With vdW-DF-cx, we obtain for Pd2PtMg [No. 123] (remark: without LO-TO splitting) a highest zone-center phonon frequency of 288 cm-1.
Calculations on FeCoO3 [No. 161] with PBEsol (remark: without LO-TO splitting) yield a highest zone-center phonon frequency of 618 cm-1.
With r²SCAN, we obtain for ZrLi2RbKTe4 [No. 3] (remark: without LO-TO splitting) a highest zone-center phonon frequency of 367 cm-1.
With r²SCAN, we obtain for ZrTi2Sr3O9 [No. 164] (remark: without LO-TO splitting) a highest zone-center phonon frequency of 853 cm-1.
Calculations on ZrSe2Br2 [C2/m] (-1.2% biaxial strain in the (001) plane) with rVV10 (remark: without LO-TO splitting) yield a highest zone-center phonon frequency of 297 cm-1.
Calculations on GaRh2Mn [No. 225] (+0.75% strain applied along the [001] axis) with HSE06 (remark: without LO-TO splitting) yield a highest zone-center phonon frequency of 246 cm-1.
Calculations on Zn2YSi [No. 38] with PBEsol (remark: without LO-TO splitting) yield a highest zone-center phonon frequency of 391 cm-1.
Calculations on SnHf2 [No. 65] (ε_biax = -1% in the (100) plane) with r²SCAN (remark: without LO-TO splitting) yield a highest zone-center phonon frequency of 180 cm-1.